DFT results

| Formula | Symmetry | Case | Method | Result |
|---|---|---|---|---|
| ordered Ba0.5Sr0.5PbO3 | P4/mmm, no. 123 | - | MACE-MPA-0 (machine-learned potential) | bulk modulus B0 106 GPa |
| Mg2Zn3S5 | R3m | - | MACE-MPA-0 (machine-learned potential) | volume per atom 21.4 Å3/atom |
| InTe (indium telluride) | - | nanosheet | LAK | ionization potential 5.57 eV |
| MnO2 (manganese oxide) | P4_2nm, no. 102 | - | PBEsol | me* 1.24 m_0 |
| BiSb3S6 | - | nanosheet | revPBE | theoretical lowest direct bandgap 1.071 eV |
| GaInBN3 | P3m1 | - | PBE | me* 0.16 m_0 |
| ordered Hf0.75Zr0.25Mo2 | R3m, no. 160 | - | PBEsol | volume per atom 17.6 Å3/atom |
| La5YO9 | R3 | +2.4% biaxial strain in the (0001) plane | PBE | theoretical band gap 3.70 eV |
| ordered Ga0.75Al0.25P0.5As0.5 | Amm2, no. 38 | - | GFN1-xTB (tight binding) | volume per atom 22.7 Å3/atom |
| Zn5S4Se | R3m | +1% uniaxial strain along [1-100] | PBEsol | hole effective mass mh* harmonically averaged over directions 0.386 m_0; E(ε) − E(0) 0.434 meV/atom; stress along the uniaxial loading direction (positive for tension) 0.884 GPa |
| PdCrO2 (palladium chromium oxide) | C2/m, no. 12 | - | PBE | volume per atom 11.4 Å3/atom |
| VWO5 (vanadium tungsten oxide) | Pmc2_1, no. 26 | - | HSEsol | theoretical band gap 0.00 eV |